We ran DFT-LDA on Ta6B4AlSi [C2/m] (remark: doubtful: the cell and its end members may not have kept one structure) and found that its E$_{mix}$ (ref. Ta$_{3}$B$_{2}$Si and Ta$_{3}$B$_{2}$Al, both P$\bar{3}$m1) is 10.49 meV/atom.